Formula & Space group & Case & Functional & Remark & Result \\
\hline
Ag₃PSe₄ & No. 31 & F_Se, site 4b at 0.23 0.64 0.5 & r²SCAN with HSE06 band edges & - & E(+/-) - E_VBM 1.27 eV; E_CBM - E(+/-) 0.13 eV \\
IrSbP & No. 14 & Si_P & r²SCAN with HSE06 band edges & - & E(0/-) - E_VBM 0.01 eV; E_CBM - E(0/-) 1.45 eV \\
KNaTe & No. 62 & Va_Na & r²SCAN+rVV10 with HSE06 band edges & further charges may be stable & E(0/-) - E_VBM 0.73 eV; E_CBM - E(0/-) 2.16 eV \\
CdZnSe2 & P3m1 & Se on Cd's site & hybrid DFT (HSE06) & - & E(2+/+) - E_VBM 0.29 eV; E_CBM - E(2+/+) 1.47 eV; E(+/0) - E_VBM 0.53 eV; E_CBM - E(+/0) 1.23 eV; E(0/2-) - E_VBM 1.48 eV; E_CBM - E(0/2-) 0.28 eV \\